Computed values

PBEsol on HSE06 geometries run on monoclinic HfO2 in P21/c, La–La complex (LaHf–LaHf), q = -1, S = 1/2, approximately C1 symmetry (remark: this charge is never the stable one) finished: total net spin on hafnium atoms = -0.03 electrons, total net spin on lanthanum atoms = 0.01 electrons, total net spin on oxygen atoms = 1.02 electrons